MGGAC run on Sr9Cd4Bi9 (Pbam), +1% biaxial strain in the (010) plane finished: density of states N(E) averaged over approximately EF ± 0.4 eV = 0.283 states/eV per atom
mBEEF run on Al8Te3Se (Amm2) finished: density of states N(E) averaged over approximately EF ± 0.4 eV = 0.310 states/eV per atom
DFT-PBEsol run on CrTi5ZrN7 (R3m) finished: density of states N(E) averaged over approximately EF ± 0.4 eV = 0.402 states/eV per atom, spin polarization near the Fermi level = 1.20 %, largest on-site spin moment = 1.944 Bohr magnetons
HSE06+D3(BJ) run on Hf2Ta2S5Se3 (P3m1), at 6 GPa finished: density of states N(E) averaged over approximately EF ± 0.4 eV = 0.257 states/eV per atom
DFT-r2SCAN run on Ba2CaScTi2O9 (P-3m1) finished: density of states N(E) averaged over approximately EF ± 0.4 eV = 0.480 states/eV per atom
BEEF-vdW run on ordered Hf0.25Zr0.75Si2 (Pm) finished: density of states N(E) averaged over approximately EF ± 0.4 eV = 0.277 states/eV per atom
DFT (LDA) run on ZrNbIr10 (C2/m) finished: density of states N(E) averaged over approximately EF ± 0.4 eV = 0.779 states/eV per atom
PBEsol+SOC run on Fe7Pt2Co5 (P4/mmm) finished: density of states N(E) averaged over approximately EF ± 0.4 eV = 0.866 states/eV per atom, largest on-site spin moment = 2.772 Bohr magnetons, largest single-atom μ_orb (magnitude) = 0.069 Bohr magnetons
DFT-HSE06 run on AuCu2GeTe4 (Aem2) finished: density of states N(E) averaged over approximately EF ± 0.4 eV = 0.308 states/eV per atom
rev-vdW-DF2 run on GeSn3S6Te2 (P3m1), +2.25% shear strain between [11-20] and [1-100] (remark: doubtful: the average over energy may be far from the value at the Fermi level itself, and can even change the other way) finished: density of states N(E) averaged over approximately EF ± 0.4 eV = 0.351 states/eV per atom
DFT-r2SCAN run on InGaBi2 (R3m) finished: density of states N(E) averaged over approximately EF ± 0.4 eV = 0.114 states/eV per atom
DFT-r2SCAN run on TiNiPt2AlGa (Pmm2), Pmm2 order with 100% unlike pairs finished: density of states N(E) averaged over approximately EF ± 0.4 eV = 0.619 states/eV per atom, energy relative to the Pmm2 ordering with 0% unlike pairs = -6.496 meV atom⁻¹